Computed values

Se₄SnTa in P2/m, 2D sheet, 2-layer-thick film; PBE+D3(BJ); mean nearest-neighbour distance: 2.608 Å; out-of-plane distance between the outermost atoms: 9.109 Å; mean layer spacing: 5.947 Å
(112̄0)-oriented CHfNNb surface in R3m, 8.0 Å thick film; DFT-PBE; mean nearest-neighbour distance: 2.126 Å; vertical distance between the film's topmost and bottommost nuclei: 6.388 Å; shortest interatomic distance d_min: 2.063 Å